optB88-vdW run on Hf5TiMo2N4 in C2 (remark: doubtful: it includes the strain energy of another functional's geometry) finished: excess enthalpy over a mechanical mixture of Imm2 Ti3MoN2 and Imm2 Hf3MoN2 = 9.104 meV atom⁻¹